First-principles data

second TS in the Y-O bond-breaking reaction of the Y2O3 model cluster YCl2(H2O)-OY(OH)2(H2O) with HF2⁻(aq), 3 further explicit waters, etchant at 1 mol/L, a path on which the metal first binds the new group; at this point: Y-F forms; ωB97M-V/SMD//B3LYP-D4; Y-F Wiberg bond order (forming bond) 0.10